First-principles data

1. orthorhombic Cd₂PCl (Pna2₁): r2SCAN+rVV10 formation energy -0.57 eV atom⁻¹
2. ZrPtPb (F-43m), interstitial H: r2SCAN+rVV10, against HSE06's band edges position of the defect's donor level below E_CBM 0.36 eV, E_A − E_V 0.75 eV, ionisation energy of the defect's deepest level with respect to the closer band edge 0.36 eV, H⁺ interstitial formation energy at the valence band edge 0.99 eV
3. TiNb4Se10 (Pm): r2SCAN+rVV10 formation energy -0.97 eV atom⁻¹
4. orthorhombic ScTiN(130) (Cmmm): r²SCAN work function Φ 3.74 eV
5. α-quartz SiO₂: r²SCAN magnetic moment 0.00 Bohr magnetons per atom
6. hexagonal Re₁₀OsC₃N₂ (P6̄m2): r²SCAN ρ_calc 18.86 g/cm³, E_compound − E_competing phases 16 meV atom⁻¹, energy of cohesion 7.32 eV atom⁻¹, density of states at the Fermi level 0.30 per eV per atom
7. rhombohedral Hf₃PbB₅ (R3̄m): r²SCAN average volume per atom 12.8 Å³ per atom
8. monoclinic Ni₇Pd₅ (C2/m): r²SCAN average volume per atom 12.7 Å³ per atom
9. monoclinic CdP₂O₄F₄ (P2/c): r2SCAN+rVV10 magnetic moment 0.00 Bohr magnetons per atom
10. monoclinic LiCa₂Mg₁₂Ni₄AlO₂₀ (Cm): r2SCAN+U+rVV10 formation energy -2.66 eV atom⁻¹
11. Nb3W2Si3C (C2/m), (132) surface: r2SCAN+rVV10 surface energy γ 2.46 J/m^2
12. hexagonal Ti₃Mn₂Si₃ (P6₃/mcm): r²SCAN shear modulus 88 GPa, Young modulus 221 GPa
13. CuInSi4P4 (P1), (10-1) surface: r²SCAN (remark: may be polar) surface energy γ 1.13 J/m^2
14. tetragonal Pr₈CoV₃O₁₆(AsO₄)₄ (I4̄2m): HSE (remark: 4f levels left out) calculated bandgap 2.77 eV
15. Ga2AlGe3As3O18 (P312), (0001) surface: r²SCAN ionisation potential from a semi-local functional 9.58 eV, semi-local DFT electron affinity (EA) 6.74 eV
16. tetragonal PbHg₁₀Ge₄Te₂₀ (I4̄): r2SCAN+rVV10 shear modulus 15 GPa, Young modulus 39 GPa
17. orthorhombic Ag₁₄Sb₁₂O₃₇ (Imm2): r²SCAN (remark: the magnetic order is undecided) maximum local magnetic moment 0.39 μB, magnetization 0.01 T, magnitude of the spin polarisation of the Fermi-level density of states 61 %, FM stabilisation energy against the most favourable competing order 0.0 meV per magnetic atom
18. cubic Pb₂La₂O₇ (Fd3̄m): HSE calculated minimum direct band gap 2.19 eV, calculated band-gap energy (incl. SOC) 2.15 eV
19. La3N2F2 (R-3m): r2SCAN+D4 shear modulus 31 GPa, Young modulus 79 GPa
20. YPtSbO6 (P-31c): r²SCAN ρ_calc 7.26 g/cm³, E_compound − E_competing phases -6 meV atom⁻¹, energy of cohesion 5.23 eV atom⁻¹
21. rhombohedral YSc₁₅SnSi₁₅O₅₆ (R3̄c): r²SCAN magnetic moment 0.00 Bohr magnetons per atom
22. cubic Na₂CaSiO₄ (P2₁3): r²SCAN ρ_calc 2.89 g/cm³, E_compound − E_competing phases 65 meV atom⁻¹, energy of cohesion 5.20 eV atom⁻¹; vs observed: density = 2.79 g/cm³ (isometric)
23. triclinic Ba₇Cu₈HgSi₁₆O₄₈ (P1): HSE (remark: the magnetic order is undecided) maximum local magnetic moment 0.74 μB, magnetization 0.00 T, FM stabilisation energy against the most favourable competing order -2.2 meV per magnetic atom
24. tetragonal BaSrZnTeO₆ (P4/nmm): r2SCAN+rVV10 average volume per atom 12.9 Å³ per atom
25. triclinic Al₂Ge₅O₁₃ (P1̄): G0W0 from r2SCAN, before the exciton calculated E_g (G0W0, no excitonic correction) 5.04 eV
26. hexagonal Sc₂Fe₂I (P6₃/mmc): r²SCAN formation energy -0.33 eV atom⁻¹
27. Hf9Hg5C8 (P-3m1): r²SCAN formation energy -0.81 eV atom⁻¹
28. trigonal ReAu₅Bi₃Sb₃As₆(0001) (P3̄): r²SCAN surface energy γ 0.46 J/m^2
29. rhombohedral K₄CaI₆ (R3̄c): r2SCAN+rVV10 average volume per atom 41.5 Å³ per atom
30. Fe5AlB4 (Pmmm), (041) surface: r²SCAN surface energy γ 2.37 J/m^2
31. BPH (Cm): HSEsol calculated bandgap 2.78 eV
32. triclinic Ba₇ZnIr₈F₄₈ (P1): r²SCAN (remark: the magnetic order is undecided) maximum local magnetic moment 0.51 μB, magnetization 0.10 T, FM stabilisation energy against the most favourable competing order 0.0 meV per magnetic atom